Task: estimate the PET-OMat-S+D3(BJ) (machine-learned potential) result for monoclinic Sb2S3 (C2/m).
Answer: formation energy per atom -0.3 eV atom⁻¹
In the lab, Sb2S3 (Pnma) shows a formation enthalpy of -141.8 kJ/mol (298 K).

Q: What does r2SCAN meta-GGA give for orthorhombic PbZn2Cd2GeO8 (Pmm2)?
A: The max. Γ phonon freq. (computed cell) is 725.4 cm^-1.